Simulation summary

Within transition-state theory on r2SCAN+rVV10, HfI4 adsorbed on a full inhibitor layer of butylphosphonic acid (bound by BuPO3H2 + OH* → PC4H10O3* + H2O; 3.4 per nm²), less one molecule per cell, on amorphous SiO$_2$ film surface with an areal OH density of 4.1/nm² (1.45 nm² surface unit cell, gas-phase pressure of 10 Pa) (remark: not checked against measurements; one patch of a glass that a learned potential made; the slab has a lower form; with estimated vibrations) is found to have a log10(θ) at adsorption-desorption equilibrium for the intact molecule, 250 °C, reactions ignored of 0.0.